Calculated properties

Q: What does PET-OMAD-S (machine-learned potential) give for W2ZnC in R-3m?
A: The compression modulus is 212 GPa.